Simulation summary

N on O's site near the interface of amorphous Al2O3 on amorphous InGaZnO4, 2.7 Å into the amorphous InGaZnO4 from interface 2, at a site bonded to 1 Ga + 2 In + 1 Zn by DFT-HSE06 (remark: one site in one model; the defect moves or rebonds away from this site; this method missed its lab check) → isotropic N-14 hyperfine coupling of the atom with the most spin (charge state +4) 43.9 MHz
pristine W(110), surface W atom (bonded to 10 W, and to 3 C of the adsorbate; level with the adsorbate-free surface's top heavy atom) beside intact adsorbed ZrCp(NMe2)3, coverage 0.88 per nm² by r2SCAN ΔSCF on r2SCAN+rVV10 geometries (remark: its lab check passed, but had no case like this; partly dissociated, with a bond stretched by over 18%) → core-level W 4f7/2 binding energy (from the Fermi level, calibrated to one measured line) 31.07 eV, core-level W 4f7/2 binding-energy shift (relative to the substrate's own line) -0.32 eV, initial-state part of the W 4f7/2 shift (relative to the substrate's own line) -0.28 eV, final-state (screening) part of the W 4f7/2 shift (relative to the substrate's own line) -0.04 eV
O-site N in amorphous Ga-Zn mixed oxide ([Ga]:[Zn] = 2:1), at an O site originally bonded to Ga at 1.82 Å, Ga at 1.95 Å, Zn at 1.98 Å by DFT-r2SCAN (remark: a learned potential made the glass; not checked against measurements, and a related check on crystals missed; a single hole may be bound too weakly; one site in one model) → transition level below conduction band (+1/0) 0.83 eV, transition level below conduction band (0/-1) 0.39 eV, transition level above valence band (+1/0) 1.10 eV, transition level above valence band (0/-1) 1.54 eV
amorphous Al2O3/monolayer MoS2 stack, Mo atom (bonded to 5 S at 2.37 to 2.39 Å; 2.4 Å from the defect's centre; 2.9 Å into the monolayer MoS2 from the other interface) at an S vacancy (charge -2; spin moment 2 μB; 1.6 Å into the monolayer MoS2 from the interface) in a stack by PBEsol ΔSCF on HSE06+D3(BJ) geometries (remark: atoms' shifts narrowly missed their lab check; one small model of the interface) → initial-state part of the Mo 3d shift (relative to the same atom without the defect) -1.44 eV, final-state (screening) part of the Mo 3d shift (relative to the same atom without the defect) -0.07 eV
hexagonal La2O3 (space group P-3m1), Si on La's site next to Si on La's site, charge 0, C1 but nearly Cs symmetry, local vibrational mode: the 2nd highest of 6, mainly a stretch of O-Si by PBEsol at r2SCAN's lattice (remark: its lab check passed, but had no case like this) → harmonic wavenumber 802 cm-1
fluorinated rutile SnO2(110), with 9.3 F per nm², reaction Sn(py)* + 4 F* → Sn vacancy + SnF4(py)(g) (py = pyridine) at a top Sn atom (originally bonded to 5 O and 1 F), 1.29 nm² cell by ωB97M-V//r2SCAN+rVV10 (remark: not checked against measurements; a state may be metastable; sensitive to the slab's thickness) → desorption energy of the etch product 4.23 eV
2H-MoTe2 (P63/mmc) with 6.25% of the Te atoms replaced by O (1.6×10²¹ cm⁻³), bulk layered crystal, periodic array of neutral dopants, at the undoped r2SCAN+rVV10 lattice, no spin-orbit coupling by LAK on r2SCAN+rVV10 geometries (remark: not checked against measurements; other states lie between the host-like edges) → computed gap between the doped cell's filled and empty bands (at the sampled k-points) 0.294 eV
cubic MgZn7Se8 (space group F-43m), Si_{Se} center, an ordered alloy, on the 16e site with 4 Zn neighbours at a mean 2.47 Å by r2SCAN with HSE06 band edges (remark: a charge may not be stable; an unsure finite-size correction; may be too deep; the host's gap may be too narrow) → transition level above valence band (+4/+2) 0.29 eV, transition level below conduction band (+4/+2) 2.21 eV
SiO2 on 4H-SiC(0001) and (000-1), C atom (bonded to 1 C at 1.57 Å and 3 Si at 1.92 to 1.94 Å; 1.7 Å from the defect's centre; 5.9 Å into the 4H-SiC from the interface at the C face (000-1) of 4H-SiC) at a Si vacancy (charge +1; spin moment 1 μB; 6.4 Å into the 4H-SiC from the interface at the C face (000-1) of 4H-SiC) in a stack by PBEsol ΔSCF on HSE06 geometries (remark: atoms' shifts narrowly missed their lab check; one small model of the interface; the mean of any spin-split line; atoms move off their sites) → core-level C 1s binding-energy shift (relative to the mean line inside the 4H-SiC without the defect) 1.06 eV
a-GaZnO (Ga:Zn = 5:1), Ga atom (bonded to 4 O; 3.15 Å from the defect) at an O vacancy holding one H (charge +1; as H on metal; the missing O was bonded to 3 Ga; nearest metals Ga at 1.6 Å, Ga at 1.9 Å, Ga at 2.3 Å, Ga at 3.2 Å and Ga at 3.6 Å) by DFT-r2SCAN (remark: not checked against measurements; a learned potential made the glass; includes a lasting rearrangement of the glass; without the cell's charged background, about 0.2 eV higher per unit of positive charge; with the core hole its sign may differ) → initial-state Ga 1s binding-energy shift (relative to its element's mean in the defect-free film) 0.15 eV, initial-state Ga 1s binding-energy shift (relative to the same atom without the defect) 0.14 eV
dissociation of [Sn(C3H3O4)(H2O)3]⁺ into [Sn(C3H2O4)(H2O)2], H2O and H⁺ in water, ligand, in any protonation state: malonate by r2SCAN-D4/SMD//B3LYP-D4 with 12 explicit outer waters (remark: the same calculation in ωB97M-V/SMD missed its lab check; the method's mean absolute error on like measurements is 2.6 log units) → pKa at 25 °C 1.8
baddeleyite-type HfO2, nearest-neighbor C_{O}–Ba_{Hf} pair, charge +1, spin 1/2, on the O site with 3 Hf at a mean 2.08 Å, about C1 symmetry, nucleus: Hf with 6 O at 2.07 to 2.22 Å and 1 C at 2.37 Å, 2.37 Å from the atom with the most spin by DD-PBE0 on HSE06 geometries (remark: this charge is never the stable one) → net spin on the atom (in its Voronoi cell) 0.015 electrons
grain boundary diffusion of Th along the Σ5 (310)[001] symmetric tilt grain boundary in fcc Ir by RPBE (remark: the same calculation in r2SCAN missed its lab check) → segregation energy from its most stable site in bulk Ir (negative if bound) -3.61 eV
cubic MgO (space group Fm-3m), nearest-neighbor Na_{Mg}–N_{O} pair, in its lowest form at each charge by DFT-r2SCAN (remark: not checked against measurements) → transition level above valence band (0/-1) 0.95 eV, pressure coefficient of the transition level's height above the valence band (0/-1) 3 meV/GPa, pressure coefficient of the transition level's depth below the conduction band (0/-1) 58 meV/GPa
3C-GaP, nearest-neighbor O_{P}–Mg_{Ga} pair, charge -2, Cs symmetry by RPBE at r2SCAN's lattice → mean distance from O to 2 Ga neighbours (for the defect's O, 64-site cell, one k-point) 1.928 Å, bond length Mg-O (at the defect, 64-site cell, one k-point) 2.007 Å
non-crystalline Ga2O3, O vacancy with one H 2.1 Å away (charge 0; as H on metal; the missing O was bonded to 2 Ga; the metals nearest to the vacant site are Ga at 1.2 Å, Ga at 2.2 Å, Ga at 3.2 Å, Ga at 3.5 Å and Ga at 3.5 Å) by LAK on r2SCAN geometries (remark: not checked against measurements; a learned potential made the glass; this form is never the stable one in HSE06) → standard deviation of the whole ESR pattern from In, Ga and H hyperfine splittings 63.6 mT, standard deviation of the whole ESR pattern from In, Ga and H hyperfine splittings (without the nucleus that adds most) 9.8 mT, participation ratio of the spin (as a share of a cell of about 180 atoms) 0.026